Sn2BiSbTe5 (space group P1) | LAK | reflectance (589 nm): 59.96 % | refractive index at a wavelength of 589 nm: 3.825 | extinction coefficient at 589 nm: 3.864 | refractive index at a wavelength of 193 nm: 1.308 | extinction coefficient at 193 nm: 1.300
Zr4NiGa (space group P4/mcc, #124), at a pressure of 6 GPa | DFT-PBEsol | reflectance (589 nm): 62.47 % | refractive index at a wavelength of 589 nm: 2.534 | extinction coefficient at 589 nm: 3.810 | refractive index at a wavelength of 193 nm: 1.522 | extinction coefficient at 193 nm: 2.190
Rb2GeBr3Cl2I (space group P1, #1), Cm ordering, 40% unlike pairs | DFT-HSE06 | reflectance (589 nm): 13.89 % | refractive index at a wavelength of 589 nm: 2.180 | extinction coefficient at 589 nm: 0.120 | refractive index at a wavelength of 193 nm: 2.594 | extinction coefficient at 193 nm: 0.942
Ta2Zn (space group Fmmm), +2% uniaxial strain along [010], other dimensions held | DFT-r2SCAN | reflectance (589 nm): 50.99 % | refractive index at a wavelength of 589 nm: 3.002 | extinction coefficient at 589 nm: 2.913 | refractive index at a wavelength of 193 nm: 1.535 | extinction coefficient at 193 nm: 2.331
PtCo3Al4 (space group P4/mmm, #123) | revTPSS | reflectance (589 nm): 45.95 % | refractive index at a wavelength of 589 nm: 2.630 | extinction coefficient at 589 nm: 2.507 | refractive index at a wavelength of 193 nm: 2.181 | extinction coefficient at 193 nm: 2.329
P (space group Pm-3m) | rev-vdW-DF2 | reflectance (589 nm): 74.85 % | refractive index at a wavelength of 589 nm: 1.859 | extinction coefficient at 589 nm: 4.624 | refractive index at a wavelength of 193 nm: 1.950 | extinction coefficient at 193 nm: 2.909; vs measured: P (cubic): refractive index 2.12 (at 589 nm)
SrPbZnSb2 (space group Cmc21), on the lattice of SrSnZnSb2 | DFT-r2SCAN | reflectance (589 nm): 50.90 % | refractive index at a wavelength of 589 nm: 4.354 | extinction coefficient at 589 nm: 2.608 | refractive index at a wavelength of 193 nm: 0.677 | extinction coefficient at 193 nm: 2.066
KRuBi2O6 (space group R3), -3.6% biaxial strain in the (0001) plane, other dimensions held | DFT-r2SCAN (remark: doubtful) | reflectance (589 nm): 23.21 % | refractive index at a wavelength of 589 nm: 2.227 | extinction coefficient at 589 nm: 1.090 | refractive index at a wavelength of 193 nm: 2.338 | extinction coefficient at 193 nm: 1.620
Hf2VSn (space group P4/mmm, #123) | DFT-r2SCAN | reflectance (589 nm): 47.88 % | refractive index at a wavelength of 589 nm: 3.431 | extinction coefficient at 589 nm: 2.588 | refractive index at a wavelength of 193 nm: 1.351 | extinction coefficient at 193 nm: 2.367
Zr5TaSiC3 (space group P3m1), on the lattice of Ti5TaSiC3 | DFT-r2SCAN | reflectance (589 nm): 49.40 % | refractive index at a wavelength of 589 nm: 3.248 | extinction coefficient at 589 nm: 2.763 | refractive index at a wavelength of 193 nm: 1.746 | extinction coefficient at 193 nm: 2.291
Ag3GeF7 (space group R3m, #160) | DFT-r2SCAN | reflectance (589 nm): 8.795 % | refractive index at a wavelength of 589 nm: 1.836 | extinction coefficient at 589 nm: 0.097 | refractive index at a wavelength of 193 nm: 1.687 | extinction coefficient at 193 nm: 0.256
Zr4RhCu (space group Cmmm, #65) | DFT-r2SCAN | reflectance (589 nm): 62.98 % | refractive index at a wavelength of 589 nm: 3.140 | extinction coefficient at 589 nm: 4.097 | refractive index at a wavelength of 193 nm: 1.091 | extinction coefficient at 193 nm: 2.164
GaSb3S3Te3 (space group Pm), -1.5% uniaxial strain along [010] | rev-vdW-DF2 | reflectance (589 nm): 59.63 % | refractive index at a wavelength of 589 nm: 4.481 | refractive index at a wavelength of 193 nm: 1.344 | extinction coefficient at 193 nm: 1.695
chalcopyrite CuAlS2 (space group I-42d, #122) | HSE06+BSE | reflectance (589 nm): 19.37 % | refractive index at a wavelength of 589 nm: 2.572; vs measured: refractive index 2.4 (chalcopyrite)
ZrTaNb (space group P3m1, #156), (0001) biaxial strain, ε = -2.4% | DFT-PBEsol | reflectance (589 nm): 59.61 % | refractive index at a wavelength of 589 nm: 2.306 | extinction coefficient at 589 nm: 3.451 | refractive index at a wavelength of 193 nm: 0.961 | extinction coefficient at 193 nm: 2.852
4H-Ge, shear strain of +3% between the [11-20] and [1-100] directions | TPSS (remark: doubtful: the k-mesh, or the interpolation on it, may be too coarse) | reflectance (589 nm): 49.02 % | refractive index at a wavelength of 589 nm: 4.781; vs measured: unstrained Ge (Fd-3m): refractive index 4.01 (infrared window data)
Ruddlesden-Popper Ba2SnO4, uniaxially strained by -1% along [110] | HSE06+BSE | reflectance (589 nm): 13.06 % | refractive index at a wavelength of 589 nm: 2.132
In4Al2Sb3As3 (space group P-4m2, #115), (001) biaxial strain, ε = +2.4% | DFT-PBEsol | reflectance (589 nm): 39.58 % | refractive index at a wavelength of 193 nm: 0.805 | extinction coefficient at 193 nm: 2.178
La2Sn2O5Se2 (space group I4/mmm) | DFT-PBEsol | reflectance (589 nm): 23.63 % | refractive index at a wavelength of 589 nm: 2.769 | extinction coefficient at 589 nm: 0.546 | refractive index at a wavelength of 193 nm: 2.115 | extinction coefficient at 193 nm: 1.811
Pb2SeS3 (space group Pmc21) | DFT-PBEsol | reflectance (589 nm): 41.12 % | refractive index at a wavelength of 589 nm: 4.041 | extinction coefficient at 589 nm: 1.430 | refractive index at a wavelength of 193 nm: 1.335 | extinction coefficient at 193 nm: 2.011
Zn2Hg4SSe5 (space group P3m1, #156) | DFT-r2SCAN | reflectance (589 nm): 25.69 % | refractive index at a wavelength of 589 nm: 2.961 | extinction coefficient at 589 nm: 0.499 | refractive index at a wavelength of 193 nm: 2.250 | extinction coefficient at 193 nm: 1.654
Al4CO4 (space group Cmc21, #36) | G0W0+BSE | reflectance (589 nm): 8.762 % | refractive index at a wavelength of 589 nm: 1.841; vs measured: Al4CO4 (orthorhombic): refractive index 1.985 (at 589 nm, least principal value)
SrNbF6 (space group Fm-3m), -2.4% uniaxial strain along [110] | DFT-PBEsol | reflectance (589 nm): 3.035 % | refractive index at a wavelength of 589 nm: 1.422 | extinction coefficient at 589 nm: 0.003 | refractive index at a wavelength of 193 nm: 2.068 | extinction coefficient at 193 nm: 0.046
In2AlP3 (space group C2/m), +1.5% biaxial strain in the (001) plane | DFT-PBEsol | reflectance (589 nm): 57.76 % | refractive index at a wavelength of 589 nm: 4.321 | extinction coefficient at 589 nm: 3.551 | refractive index at a wavelength of 193 nm: 0.855 | extinction coefficient at 193 nm: 2.528